r2SCAN run on Ti2CN in R-3m finished: plasma energy in r2SCAN = 6.33 eV, resistivity at 300 K of a square wire 8 nm wide in r2SCAN = 24.1 μΩ cm, phonon-limited resistivity at 77 K by Ziman's formula in r2SCAN = 0.59 μΩ cm, Drude lifetime of the electrons at 300 K in r2SCAN = 9.4 fs, rise of the phonon-limited resistivity with temperature at 300 K in r2SCAN = 0.498 % per K, ratio of the highest to the lowest resistivity by direction in r2SCAN = 1.06
r2SCAN run on oP10-chromium tetraboride finished: plasma energy in r2SCAN = 2.17 eV, resistivity at 300 K of a square wire 8 nm wide in r2SCAN = 39.8 μΩ cm, phonon-limited resistivity at 77 K by Ziman's formula in r2SCAN = 0.43 μΩ cm, Drude lifetime of the electrons at 300 K in r2SCAN = 66.4 fs, rise of the phonon-limited resistivity with temperature at 300 K in r2SCAN = 0.581 % per K, ratio of the highest to the lowest resistivity by direction in r2SCAN = 4.43
r2SCAN run on La3Mg7Tl4 in C2/m finished: plasma energy in r2SCAN = 2.58 eV, resistivity at 300 K of a square wire 8 nm wide in r2SCAN = 60.3 μΩ cm, phonon-limited resistivity at 77 K by Ziman's formula in r2SCAN = 11.88 μΩ cm, Drude lifetime of the electrons at 300 K in r2SCAN = 12.1 fs, rise of the phonon-limited resistivity with temperature at 300 K = 0.350 % per K, ratio of the highest to the lowest resistivity by direction in r2SCAN = 2.47
r2SCAN run on SnZrDy in P4/nmm finished: plasma energy in r2SCAN = 2.70 eV, resistivity at 300 K of a square wire 8 nm wide in r2SCAN = 58.4 μΩ cm, phonon-limited resistivity at 77 K by Ziman's formula in r2SCAN = 10.08 μΩ cm, Drude lifetime of the electrons at 300 K in r2SCAN = 12.1 fs, rise of the phonon-limited resistivity with temperature at 300 K = 0.352 % per K, ratio of the highest to the lowest resistivity by direction in r2SCAN = 3.65
r2SCAN run on Nd6CaSe8 in Fm-3m finished: plasma energy in r2SCAN = 4.39 eV, resistivity at 300 K of a square wire 8 nm wide in r2SCAN = 46.0 μΩ cm, phonon-limited resistivity at 77 K by Ziman's formula = 6.17 μΩ cm, Drude lifetime of the electrons at 300 K in r2SCAN = 8.0 fs, rise of the phonon-limited resistivity with temperature at 300 K in r2SCAN = 0.348 % per K, ratio of the highest to the lowest resistivity by direction in r2SCAN = 1.00
the bands' velocities (r²SCAN, with PBEsol's spin-orbit correction) run on NiAuSb2 in P-3m1 finished: plasma energy in r2SCAN = 5.89 eV
r2SCAN run on Cd5Ag5Li2 in C2/m finished: plasma energy in r2SCAN = 7.53 eV, resistivity at 300 K of a square wire 8 nm wide in r2SCAN = 16.6 μΩ cm, phonon-limited resistivity at 77 K by Ziman's formula in r2SCAN = 1.29 μΩ cm, Drude lifetime of the electrons at 300 K in r2SCAN = 13.6 fs, rise of the phonon-limited resistivity with temperature at 300 K in r2SCAN = 0.349 % per K, ratio of the highest to the lowest resistivity by direction = 1.16
the bands' velocities (r²SCAN, with PBEsol's spin-orbit correction) run on NbHf3C4 in R-3m finished: plasma energy in r2SCAN = 4.30 eV
r2SCAN run on Nb2Se in C2/m finished: plasma energy in r2SCAN = 2.45 eV, resistivity at 300 K of a square wire 8 nm wide in r2SCAN = 110.2 μΩ cm, phonon-limited resistivity at 77 K by Ziman's formula in r2SCAN = 16.43 μΩ cm, Drude lifetime of the electrons at 300 K in r2SCAN = 7.4 fs, rise of the phonon-limited resistivity with temperature at 300 K in r2SCAN = 0.364 % per K, ratio of the highest to the lowest resistivity by direction in r2SCAN = 1.58
r2SCAN run on Cu4Ho3Ge4 in Immm finished: plasma energy in r2SCAN = 3.26 eV, resistivity at 300 K of a square wire 8 nm wide in r2SCAN = 31.2 μΩ cm, phonon-limited resistivity at 77 K by Ziman's formula in r2SCAN = 3.51 μΩ cm, Drude lifetime of the electrons at 300 K in r2SCAN = 22.7 fs, rise of the phonon-limited resistivity with temperature at 300 K in r2SCAN = 0.356 % per K, ratio of the highest to the lowest resistivity by direction = 2.43
r2SCAN run on Ti10Si3As3 in P-62m finished: plasma energy in r2SCAN = 2.39 eV, resistivity at 300 K of a square wire 8 nm wide in r2SCAN = 38.9 μΩ cm, phonon-limited resistivity at 77 K by Ziman's formula in r2SCAN = 9.51 μΩ cm, Drude lifetime of the electrons at 300 K in r2SCAN = 11.7 fs, rise of the phonon-limited resistivity with temperature at 300 K = 0.378 % per K, ratio of the highest to the lowest resistivity by direction in r2SCAN = 5.02
r2SCAN run on Ni2Ge in Pnma finished: plasma energy in r2SCAN = 4.17 eV, resistivity at 300 K of a square wire 8 nm wide in r2SCAN = 33.7 μΩ cm, phonon-limited resistivity at 77 K by Ziman's formula in r2SCAN = 3.78 μΩ cm, Drude lifetime of the electrons at 300 K in r2SCAN = 12.6 fs, rise of the phonon-limited resistivity with temperature at 300 K in r2SCAN = 0.358 % per K, ratio of the highest to the lowest resistivity by direction in r2SCAN = 1.17
r2SCAN run on V2TaC in Cmcm finished: plasma energy in r2SCAN = 4.06 eV, resistivity at 300 K of a square wire 8 nm wide in r2SCAN = 30.9 μΩ cm, phonon-limited resistivity at 77 K by Ziman's formula in r2SCAN = 1.23 μΩ cm, Drude lifetime of the electrons at 300 K = 20.7 fs, rise of the phonon-limited resistivity with temperature at 300 K in r2SCAN = 0.427 % per K, ratio of the highest to the lowest resistivity by direction in r2SCAN = 1.12
r2SCAN run on CaSr2Ge2N2 in P21/m finished: plasma energy in r2SCAN = 2.37 eV, resistivity at 300 K of a square wire 8 nm wide in r2SCAN = 16.5 μΩ cm, phonon-limited resistivity at 77 K by Ziman's formula in r2SCAN = 4.14 μΩ cm, Drude lifetime of the electrons at 300 K in r2SCAN = 27.4 fs, rise of the phonon-limited resistivity with temperature at 300 K in r2SCAN = 0.401 % per K, ratio of the highest to the lowest resistivity by direction = 68.98
r2SCAN run on Sc6Se2S in P21/c finished: plasma energy in r2SCAN = 1.66 eV, resistivity at 300 K of a square wire 8 nm wide in r2SCAN = 168.6 μΩ cm, phonon-limited resistivity at 77 K by Ziman's formula in r2SCAN = 23.49 μΩ cm, Drude lifetime of the electrons at 300 K = 11.8 fs, rise of the phonon-limited resistivity with temperature at 300 K in r2SCAN = 0.365 % per K, ratio of the highest to the lowest resistivity by direction in r2SCAN = 1.24
r2SCAN run on Ru2V2Ge in R-3m finished: plasma energy in r2SCAN = 4.09 eV, resistivity at 300 K of a square wire 8 nm wide in r2SCAN = 26.7 μΩ cm, phonon-limited resistivity at 77 K by Ziman's formula in r2SCAN = 1.79 μΩ cm, Drude lifetime of the electrons at 300 K in r2SCAN = 16.5 fs, rise of the phonon-limited resistivity with temperature at 300 K = 0.390 % per K, ratio of the highest to the lowest resistivity by direction in r2SCAN = 1.24